First-principles data

formula	space group	method	mean atomic volume [Å³/atom]
Pd3Cd	P63/mmc	DFT-PBEsol	15.6